DFT (LDA) predicts that orthorhombic ZnBe3Te2S2 [Cmm2] (remark: doubtful: it includes the strain energy of another functional's geometry) has a ΔE_mix vs. P-43m Be3ZnTe4 and P-43m Be3ZnS4 of 88.05 meV atom⁻¹.